Calculated properties

Mg3ZnO4 (P4/mmm) | SevenNet-l3i5 (machine-learned potential) | formation enthalpy: -2.35 eV/atom
ordered Mg₀.₂Hg₀.₈S₀.₂Te₀.₈ (Imm2), under uniaxial strain of -3% in the [001] direction | LDA (VWN) | calculated band-gap energy: 0.00 eV
MgCdZnMoO₆ (R3) | DFT (PBEsol) | Debye temperature from elastic constants: 487.2 K
AgGaSiSe4 (I-4) | PET-OMat-S (machine-learned potential) | formation enthalpy: -0.44 eV/atom
Ga₂SSe₂ (Imm2) | DFT (r2SCAN) | lattice parameter a: 3.835 Å | b: 11.39 Å | unit-cell parameter c: 5.552 Å | mass density: 4.510 g/cc
ordered Hf₀.₂₅Zr₀.₅Ti₀.₂₅N (Pmm2) | PBEsol+DMFT | largest local d moment surviving at long times in the paramagnet: 0.066 Bohr magnetons | max. d-shell μ_inst: 1.402 Bohr magnetons | quasiparticle mass enhancement: 1.061
tetragonal barium peroxide, under uniaxial strain of -2% in the [100] direction | DFT (r2SCAN) | lowest optical phonon frequency at Γ (imaginary shown as negative): 175.7 cm⁻¹ | direction-averaged lattice contribution to the thermal conductivity at room temperature: 5.402 W m-1 K-1 | in-plane (⊥ c) lattice thermal conductivity at room temperature: 5.644 W m-1 K-1 | c-axis phonon thermal conductivity κ_ph at room temperature: 4.919 W m-1 K-1 | Tr(κ_L)/3 at room temperature with zero isotopic mass variance: 5.422 W m-1 K-1
YCuNiB₂C (I4̄m2) | N12 | formation enthalpy: -0.42 eV/atom